Calculated properties

Q: What does r²SCAN give for F on C's site next to N on C's site in 4H-SiC (P63mc) (4H polytype, charge 0, on the C site with 4 Si at 1.89 Å and the C site with 4 Si at 1.88 to 1.90 Å) (remark: such values missed their lab check)?
A: The initial-state ΔBE(C 1s) vs. defect-free crystal (single atom at r = 2.5 Å from defect center) is -0.01 eV, the initial-state ΔBE(C 1s) vs. defect-free crystal (single atom at r = 2.8 Å from defect center) is -0.20 eV, the initial-state ΔBE(C 1s) vs. defect-free crystal (single atom at r = 2.9 Å from defect center) is 0.28 eV, the initial-state ΔBE(C 1s) vs. defect-free crystal (single atom at r = 3.2 Å from defect center) is 0.25 eV, the initial-state ΔBE(C 1s) vs. defect-free crystal (single atom at r = 3.6 Å from defect center) is 0.31 eV and the initial-state ΔBE(C 1s) vs. defect-free crystal (single atom at r = 3.9 Å from defect center) is -0.12 eV.

Task: estimate the r²SCAN result for a Si substitutional complexed with interstitial H in cubic diamond (carbon) (in the q = +1 charge state) (remark: such values missed their lab check).
Answer: initial-state ΔBE(C 1s) vs. defect-free crystal (single atom at r = 1.4 Å from defect center) -0.09 eV, initial-state ΔBE(C 1s) vs. defect-free crystal (single atom at r = 1.6 Å from defect center) 2.24 eV, initial-state ΔBE(C 1s) vs. defect-free crystal (single atom at r = 1.8 Å from defect center) -0.32 eV, initial-state ΔBE(C 1s) vs. defect-free crystal (single atom at r = 1.9 Å from defect center) 1.25 eV, initial-state ΔBE(C 1s) vs. defect-free crystal (single atom at r = 2.0 Å from defect center) 2.09 eV and initial-state C 1s core-level binding energy shift relative to pristine bulk for an atom 2.1 Å from the defect center (3rd highest value among 3 inequivalent site types at that distance) -0.53 eV